VW2Si6 (space group Immm), +1.6% uniaxial strain along [100], other dimensions held by r2SCAN → mean distance to the nearest neighbour 2.567 Å, shortest distance from V to its first shell of neighbours 2.572 Å, longest distance from V to its first shell of neighbours 2.580 Å